Calculated properties

1. amorphous SiO₂ surface bearing 4.1 OH groups per nm², tetrakis(dimethylamido)hafnium adsorbed on a full inhibitor layer of benzotriazole (bound by benzotriazole + OH* → C6H4N3* + H2O; 2.1 per nm²), less one molecule per cell,, simulation cell cross-section 1.45 nm²: r²SCAN+rVV10 (remark: one patch of a glass that a learned potential made; the reference layer relaxed to a lower form; the slab has a lower form) nearest-neighbor distance from the molecule's Hf to surface O 2.37 angstrom, Hf height of the precursor above the pristine layer's top heavy atom -0.2 angstrom, q_Bader of the adsorbed molecule 0.03 e
2. hydroxylated wurtzite ZnO(0001), with 5.6 bridging OH per nm², tetrakis(dimethylamido)hafnium adsorbed, 1.08 nm² cell: r²SCAN+rVV10 (remark: includes a rearrangement of the surface; the polar slab has an unscreened field) nearest-neighbor distance from the molecule's Hf to surface O 2.11 angstrom, nearest-neighbor distance from the molecule's N to surface Zn 2.06 angstrom, largest relative Hf–N bond length change (elongation) in the adsorbed molecule 16 %, q_Bader of the adsorbed molecule 0.08 e
3. (0001)-oriented Ru with a (2×2) superstructure of hcp-bound O (one O per four surface Ru atoms), tetrakis(ethylmethylamido)hafnium adsorbed, simulation cell cross-section 1.01 nm²: r²SCAN+rVV10 (remark: crowded by its periodic images) nearest-neighbor distance from the molecule's Hf to surface O 2.14 angstrom, nearest-neighbor distance from the molecule's Hf to surface Ru 2.90 angstrom, nearest-neighbor distance from the molecule's N to surface Ru 2.29 angstrom, largest relative Hf–N bond length change (elongation) in the adsorbed molecule 18 %, q_Bader of the adsorbed molecule 0.32 e
4. model native oxide of Mo: a-MoO₃, 4.1 OH nm⁻², HfCl4 adsorbed on a full inhibitor layer of (dimethylamino)trimethylsilane (bound by SiMe3(NMe2) + H* → SiC3H9* + C2H7N; 2.7 per nm²), simulation cell cross-section 1.46 nm²: r²SCAN+rVV10 (remark: one patch of a glass that a learned potential made) nearest-neighbor distance from the molecule's Hf to surface O 2.11 angstrom, Hf height of the precursor above the pristine layer's top heavy atom 0.3 angstrom, q_Bader of the adsorbed molecule -0.07 e
5. bare amorphous Al2O3, HfCl4 adsorbed, 1.11 nm² cell: r²SCAN+rVV10 (remark: one patch of a glass that a learned potential made) nearest-neighbor distance from the molecule's Hf to surface O 2.13 angstrom, nearest-neighbor distance from the molecule's Cl to surface Al 2.25 angstrom, largest relative Hf–Cl bond length change (elongation) in the adsorbed molecule 12 %, q_Bader of the adsorbed molecule -0.22 e
6. amorphous HfO₂ surface bearing 6.7 OH groups per nm², tetrakis(ethylmethylamido)hafnium adsorbed, simulation cell cross-section 1.19 nm²: r²SCAN+rVV10 (remark: a lower, reacted state exists; crowded by its periodic images; includes a rearrangement of the surface; one patch of a glass that a learned potential made) nearest-neighbor distance from the molecule's Hf to surface O 2.15 angstrom, nearest-neighbor distance from the molecule's N to surface Hf 2.41 angstrom, nearest-neighbor distance from the molecule's N to surface H 1.90 angstrom, largest relative Hf–N bond length change (elongation) in the adsorbed molecule 13 %, q_Bader of the adsorbed molecule 0.06 e
7. amorphous TiO₂ surface bearing 4.1 OH groups per nm², HfCl4 adsorbed on a full inhibitor layer of butanethiol (bound by BuSH + OH* → C4H9S* + H2O; 2.7 per nm²), less one molecule per cell,, simulation cell cross-section 1.46 nm²: r²SCAN+rVV10 (remark: one patch of a glass that a learned potential made) nearest-neighbor distance from the molecule's Hf to surface O 2.18 angstrom
8. hydroxylated monoclinic ZrO₂(1̄11) with 4.5 bridging OH nm⁻², (cyclopentadienyl)tris(dimethylamido)hafnium adsorbed, simulation cell cross-section 1.33 nm²: r²SCAN+rVV10 (remark: a lower, reacted state exists; includes a rearrangement of the surface) nearest-neighbor distance from the molecule's Hf to surface O 2.10 angstrom, nearest-neighbor distance from the molecule's N to surface Zr 2.73 angstrom, nearest-neighbor distance from the molecule's N to surface H 1.99 angstrom, largest relative Hf–N bond length change (elongation) in the adsorbed molecule 13 %, q_Bader of the adsorbed molecule 0.03 e
9. amorphous WO3 with 4.1 OH per nm² (a model of tungsten's native oxide), HfCl4 adsorbed, 1.46 nm² cell: r²SCAN+rVV10 (remark: one patch of a glass that a learned potential made) nearest-neighbor distance from the molecule's Hf to surface O 2.19 angstrom, nearest-neighbor distance from the molecule's Cl to surface H 1.98 angstrom, largest relative Hf–Cl bond length change (elongation) in the adsorbed molecule 7 %, q_Bader of the adsorbed molecule 0.00 e
10. Cu₂O(100) with 5.6 bridging OH/nm² (model of native copper oxide), Hf(NO3)4 adsorbed, simulation cell cross-section 1.43 nm²: r²SCAN+rVV10 nearest-neighbor distance from the molecule's Hf to surface O 2.20 angstrom, nearest-neighbor distance from the molecule's O to surface H 1.94 angstrom, largest relative Hf–O bond length change (elongation) in the adsorbed molecule 5 %, q_Bader of the adsorbed molecule -0.21 e